First-principles data

1. Pb2AlTaO6 in Fm-3m, No. 225: GGA-PBEsol ρ 9.938 g/cm³, mean distance to the closest neighbouring atom 2.100 Å, unit cell dimension a 7.830 Å, mean interatomic distance between lead and its 12 nearest neighbouring atoms 2.769 Å
2. ordered Mg0.25Zn0.75O in Cm, No. 8, neutral zinc monovacancy (VZn) (site 1 of 3), under -2.4% of biaxial strain in the (11-20) plane, 32-atom cell, from the pure elements: DFT-LDA (remark: doubtful: it includes the strain energy of another functional's geometry) E_form 6.3 eV